formula & space group & case & functional & remark & work function [eV] \\
\hline
monoclinic Al$_{7}$Ga$_{5}$(100) surface & C2/m & d$_{slab}$ = 6.6 Å & HSE & - & 4.30 \\
NiIrO$_{4}$ & - & (010)-oriented film, t$_{film}$ ≈ 12 Å, surface ∥ parent {110}_tet, C replacing the outermost O & r²SCAN & doubtful: the cell isn't fully relaxed & 5.31 \\
orthorhombic Rh$_{5}$Ge$_{2}$Si(100) surface & Pbam & d$_{slab}$ = 5.4 Å & GGA-PBEsol & - & 4.63 \\
tetragonal Au$_{3}$RhHf$_{2}$(110) surface & P4mm & d$_{slab}$ = 9.8 Å & TM & - & 4.61 \\